Calculated properties

| compound | theory | remark | surface reaction energy ΔE, each adsorbate in its own cell [eV] |
|---|---|---|---|
| surface step CHC* + O* → C2* + OH* on the (10-11) face of ruthenium | optB88-vdW//rev-vdW-DF2 | not checked against measurements | 1.02 |
| Mo(NH2)Cl4* → Mo(NH)Cl4* + H* on the Mo/N-terminated β-Mo2N(001) surface | rev-vdW-DF2 | this method puts whole depositions too far uphill | 0.02 |